Calculated properties

With r²SCAN, we obtain for Ni₈Si₂P (#12) an interband contribution to ε_2 at 3 eV of 12 and an interband contribution to ε_2 at 5 eV of 8.0.
Calculations on Cu7Zn (Fm-3m) with r²SCAN yield an interband contribution to ε_2 at 0.5 eV of 53, an interband contribution to ε_2 at 0.75 eV of 14, an interband contribution to ε_2 at 1 eV of 6.1, an interband contribution to ε_2 at 1.25 eV of 3.6, an interband contribution to ε_2 at 1.5 eV of 2.3 and an interband contribution to ε_2 at 2 eV of 5.7.
With r²SCAN+U+rVV10, we obtain for Li₄MnBr₆F (#216) an interband contribution to ε_2 at 3 eV of 0.82 and an interband contribution to ε_2 at 5 eV of 1.2.
With r²SCAN, we obtain for Y3Mg3Ag2Zn (P-62m) an interband contribution to ε_2 at 3 eV of 6.9 and an interband contribution to ε_2 at 5 eV of 5.5.
With r²SCAN, we obtain for Y₂Ni₃AuSi₄ (#115) an interband contribution to ε_2 at 0.5 eV of 33, an interband contribution to ε_2 at 0.75 eV of 27, an interband contribution to ε_2 at 1 eV of 22, an interband contribution to ε_2 at 1.25 eV of 21, an interband contribution to ε_2 at 1.5 eV of 19 and an interband contribution to ε_2 at 2 eV of 12.
Calculations on MnCo₂CuN (#123) with r²SCAN yield an interband contribution to ε_2 at 3 eV of 12 and an interband contribution to ε_2 at 5 eV of 7.9.
With r²SCAN+rVV10, we obtain for La3As2Se (P-3m1) an interband contribution to ε_2 at 0.5 eV of 2.3, an interband contribution to ε_2 at 0.75 eV of 0.51, an interband contribution to ε_2 at 1 eV of 0.20, an interband contribution to ε_2 at 1.25 eV of 0.12, an interband contribution to ε_2 at 1.5 eV of 0.09 and an interband contribution to ε_2 at 2 eV of 3.6.
With r²SCAN, we obtain for Mg₃BiN (#12) an interband contribution to ε_2 at 0.5 eV of 7.9, an interband contribution to ε_2 at 0.75 eV of 16, an interband contribution to ε_2 at 1 eV of 19, an interband contribution to ε_2 at 1.25 eV of 15, an interband contribution to ε_2 at 1.5 eV of 13 and an interband contribution to ε_2 at 2 eV of 10.
Calculations on SrAgInSn₂ (#119) with r²SCAN yield an interband contribution to ε_2 at 0.5 eV of 56, an interband contribution to ε_2 at 0.75 eV of 30, an interband contribution to ε_2 at 1 eV of 22, an interband contribution to ε_2 at 1.25 eV of 22, an interband contribution to ε_2 at 1.5 eV of 23 and an interband contribution to ε_2 at 2 eV of 31.
With r²SCAN, we obtain for YNi4Cu (P-6m2) an interband contribution to ε_2 at 0.5 eV of 88, an interband contribution to ε_2 at 0.75 eV of 57, an interband contribution to ε_2 at 1 eV of 45, an interband contribution to ε_2 at 1.25 eV of 40, an interband contribution to ε_2 at 1.5 eV of 30 and an interband contribution to ε_2 at 2 eV of 22.
Calculations on La2MgIr3As4 (P-4m2) with r²SCAN yield an interband contribution to ε_2 at 0.5 eV of 42, an interband contribution to ε_2 at 0.75 eV of 23, an interband contribution to ε_2 at 1 eV of 26, an interband contribution to ε_2 at 1.25 eV of 18, an interband contribution to ε_2 at 1.5 eV of 13 and an interband contribution to ε_2 at 2 eV of 11.
Calculations on La₃Ni₃Ge₂ (#63) with r²SCAN yield an interband contribution to ε_2 at 3 eV of 12 and an interband contribution to ε_2 at 5 eV of 7.7.
With r²SCAN, we obtain for Y₂CuAu₄Ga₃ (#115) an interband contribution to ε_2 at 0.5 eV of 87, an interband contribution to ε_2 at 0.75 eV of 47, an interband contribution to ε_2 at 1 eV of 32, an interband contribution to ε_2 at 1.25 eV of 23, an interband contribution to ε_2 at 1.5 eV of 19 and an interband contribution to ε_2 at 2 eV of 9.1.
Calculations on Hf3Tc2In (P4/mmm) with r²SCAN yield an interband contribution to ε_2 at 0.5 eV of 7.5, an interband contribution to ε_2 at 0.75 eV of 23, an interband contribution to ε_2 at 1 eV of 21, an interband contribution to ε_2 at 1.25 eV of 14, an interband contribution to ε_2 at 1.5 eV of 15 and an interband contribution to ε_2 at 2 eV of 26.
With r²SCAN, we obtain for LaAu (#62) an interband contribution to ε_2 at 3 eV of 5.4 and an interband contribution to ε_2 at 5 eV of 6.3.
Calculations on Ba₃Al₂SnGe (#44) with r²SCAN yield an interband contribution to ε_2 at 3 eV of 12 and an interband contribution to ε_2 at 5 eV of 5.3.
Calculations on BaAu2In2 (I4/mmm) with r²SCAN yield an interband contribution to ε_2 at 3 eV of 8.8 and an interband contribution to ε_2 at 5 eV of 5.3.
With r²SCAN, we obtain for Ca₂Pd₄AlSn₃ (#115) an interband contribution to ε_2 at 0.5 eV of 94, an interband contribution to ε_2 at 0.75 eV of 43, an interband contribution to ε_2 at 1 eV of 25, an interband contribution to ε_2 at 1.25 eV of 20, an interband contribution to ε_2 at 1.5 eV of 15 and an interband contribution to ε_2 at 2 eV of 11.
With r²SCAN, we obtain for MgRuB (#70) an interband contribution to ε_2 at 3 eV of 12 and an interband contribution to ε_2 at 5 eV of 11.
With r²SCAN, we obtain for Fe₂RhPt (#123) an interband contribution to ε_2 at 0.5 eV of 18, an interband contribution to ε_2 at 0.75 eV of 33, an interband contribution to ε_2 at 1 eV of 41, an interband contribution to ε_2 at 1.25 eV of 43, an interband contribution to ε_2 at 1.5 eV of 50 and an interband contribution to ε_2 at 2 eV of 43.
With r²SCAN, we obtain for Ni₂BeSi₂ (#164) an interband contribution to ε_2 at 3 eV of 16 and an interband contribution to ε_2 at 5 eV of 9.6.
Calculations on Ba₂CaAu₃Bi₄ (#115) with r²SCAN+rVV10 yield an interband contribution to ε_2 at 0.5 eV of 15, an interband contribution to ε_2 at 0.75 eV of 16, an interband contribution to ε_2 at 1 eV of 11, an interband contribution to ε_2 at 1.25 eV of 15, an interband contribution to ε_2 at 1.5 eV of 17 and an interband contribution to ε_2 at 2 eV of 15.
Calculations on Pd₂AgAu (#74) with r²SCAN yield an interband contribution to ε_2 at 3 eV of 11 and an interband contribution to ε_2 at 5 eV of 4.8.
With r²SCAN, we obtain for Mg3RuPd2Ga3 (P-62m) an interband contribution to ε_2 at 3 eV of 12 and an interband contribution to ε_2 at 5 eV of 6.5.
With r²SCAN, we obtain for CaRh₂IrGa₄ (#166) an interband contribution to ε_2 at 3 eV of 11 and an interband contribution to ε_2 at 5 eV of 5.5.
With r²SCAN, we obtain for YRh2Al9 (I41/amd) an interband contribution to ε_2 at 0.5 eV of 96, an interband contribution to ε_2 at 0.75 eV of 71, an interband contribution to ε_2 at 1 eV of 44, an interband contribution to ε_2 at 1.25 eV of 36, an interband contribution to ε_2 at 1.5 eV of 31 and an interband contribution to ε_2 at 2 eV of 30.
With r²SCAN, we obtain for BaNi3As3 (Pm-3n) an interband contribution to ε_2 at 0.5 eV of 61, an interband contribution to ε_2 at 0.75 eV of 47, an interband contribution to ε_2 at 1 eV of 34, an interband contribution to ε_2 at 1.25 eV of 34, an interband contribution to ε_2 at 1.5 eV of 31 and an interband contribution to ε_2 at 2 eV of 9.4.
Calculations on Lu2In (P63/mmc) with r²SCAN yield an interband contribution to ε_2 at 0.5 eV of 23, an interband contribution to ε_2 at 0.75 eV of 15, an interband contribution to ε_2 at 1 eV of 23, an interband contribution to ε_2 at 1.25 eV of 31, an interband contribution to ε_2 at 1.5 eV of 36 and an interband contribution to ε_2 at 2 eV of 15.
Calculations on Mg₆In₂N (#225) with r²SCAN yield an interband contribution to ε_2 at 0.5 eV of 107, an interband contribution to ε_2 at 0.75 eV of 45, an interband contribution to ε_2 at 1 eV of 23, an interband contribution to ε_2 at 1.25 eV of 11, an interband contribution to ε_2 at 1.5 eV of 13 and an interband contribution to ε_2 at 2 eV of 19.
Calculations on In₃Sb (#194) with r²SCAN+rVV10 yield an interband contribution to ε_2 at 0.5 eV of 116, an interband contribution to ε_2 at 0.75 eV of 135, an interband contribution to ε_2 at 1 eV of 125, an interband contribution to ε_2 at 1.25 eV of 94, an interband contribution to ε_2 at 1.5 eV of 63 and an interband contribution to ε_2 at 2 eV of 34.
With r²SCAN, we obtain for Sc₂ZrAlO (#123) an interband contribution to ε_2 at 3 eV of 12 and an interband contribution to ε_2 at 5 eV of 5.5.
With r²SCAN, we obtain for CaPt₃As (#129) an interband contribution to ε_2 at 0.5 eV of 33, an interband contribution to ε_2 at 0.75 eV of 31, an interband contribution to ε_2 at 1 eV of 28, an interband contribution to ε_2 at 1.25 eV of 27, an interband contribution to ε_2 at 1.5 eV of 31 and an interband contribution to ε_2 at 2 eV of 24.